Computed values

LDA gives MnPd₄(001) (I4/m) (7.8 Å film) (remark: not the ground state; doubtful: it includes the strain energy of another functional's geometry) a γ_surf of 2.08 J/m^2.